Simulation summary

Formula, Symmetry, Case, Theory, Remark, Result
BiAs2S4, P1, "Ge substituting for As (site 4 of 4), 1 in 8", DFT-r2SCAN, doubtful: the result may have an error that comes from the set-up or the analysis, mean distance from the doped site to its 3 nearest neighbours 2.473 Å
LiBaBi, P63/mmc, "Sn substituting for Bi, 1 in 8", DFT-r2SCAN, doubtful, mean distance from the doped site to its 3 nearest neighbours 2.879 Å
rhombohedral double perovskite Ba2BiO6Ta, -, "Nb-on-Ba substitution, 1 out of 6", DFT-HSE06, -, mean distance from the doped site to its 3 nearest neighbours 2.007 Å; change in volume per atom 4.948 %
Pb3O4, P42/mbc, "Mo substituting for Pb (3-fold site), 1 in 12", DFT-r2SCAN, -, mean distance from the doped site to its 3 nearest neighbours 1.763 Å; change in volume per atom 5.042 %
TaSe2, P-6m2, "Sn substituting for Se (site 1 of 4), 1 in 32", r2SCAN+D3(BJ), -, mean distance from the doped site to its 3 nearest neighbours 2.736 Å
V5S8, C2/m, "Ga substituting for S (site 2 of 3), 12.5% Ga", DFT-PBEsol, doubtful: a label or description may not fit the structure that was computed, mean distance from the doped site to its 3 nearest neighbours 2.833 Å
SrSnO3, P21/m, "H substituting for O (site 2 of 3), 1 in 18", DFT-HSE06, doubtful: a label or description may not fit the structure that was computed, mean distance from the doped site to its 3 nearest neighbours 2.178 Å
rutile WO2, P42/mnm, "S substituting for O, 6.25% S", DFT-r2SCAN, -, mean distance from the doped site to its 3 nearest neighbours 2.269 Å; change in volume per atom 4.397 %
As2GeTe4, R-3m, "Rh-on-Te substitution (3-fold site), 1 out of 16", r2SCAN+rVV10, -, mean distance from the doped site to its 3 nearest neighbours 2.486 Å; change in volume per atom -4.733 %
KTe2Zr, R3m, "Br-on-Te substitution (site 2 of 2), 1 out of 14", DFT-r2SCAN, "doubtful: the cells may differ in a second way, such as a distortion that only some of them made, so their differences needn't come from the stated change", mean distance from the doped site to its 3 nearest neighbours 3.208 Å
orthorhombic CaGe2O5, -, "Si-on-O substitution (site 3 of 4), 1 out of 20", DFT-HSE06, -, mean distance from the doped site to its 3 nearest neighbours 1.887 Å; change in volume per atom 10.28 %
BaCuSi2P3, P21/m, "Ni substituting for Cu, 1 in 6", DFT-r2SCAN, doubtful: the result may have an error that comes from the set-up or the analysis, mean distance from the doped site to its 3 nearest neighbours 2.348 Å
In7Te10, R32, "Ni-on-Te substitution (site 5 of 5), 1 out of 20", DFT-HSE06, -, mean distance from the doped site to its 3 nearest neighbours 2.597 Å; change in volume per atom -7.513 %
AcCsTe2, R-3m, "Sb-on-Te substitution, x_Sb = 7.14%", DFT-r2SCAN, "doubtful: the cells may be in different spin or electronic states, so their differences needn't come from the stated change", mean distance from the doped site to its 3 nearest neighbours 3.381 Å
ordered GeS0.25Se0.5Te0.25, Pm, "Ga-on-Ge substitution (next to 2 Se and 1 Te), x_Ga = 25%", rev-vdW-DF2, -, mean distance from the doped site to its 3 nearest neighbours 2.774 Å; change in volume per atom -3.154 %
HIOSr, C2/m, "La-on-Sr substitution, 1 out of 8", DFT-r2SCAN, doubtful, mean distance from the doped site to its 3 nearest neighbours 2.488 Å
O2Se, Pmc21, "Al-on-Se substitution (site 2 of 2), 1 out of 8", rVV10, -, mean distance from the doped site to its 3 nearest neighbours 1.800 Å; change in volume per atom 5.645 %
AsOF, P21/c, "Mg substituting for As, 1 in 8", HSE06+D3, -, mean distance from the doped site to its 3 nearest neighbours 2.002 Å; change in volume per atom -9.831 %
hP12-WB2, P63/mmc, "Ga substituting for B (site 1 of 3), 12.5% Ga", DFT-r2SCAN, doubtful, mean distance from the doped site to its 3 nearest neighbours 2.123 Å
α-PbO2-type O2Sn, Pbcn, "Si-on-O substitution, 1 out of 16", DFT-r2SCAN, doubtful: a label or description may not fit the structure that was computed, mean distance from the doped site to its 3 nearest neighbours 2.191 Å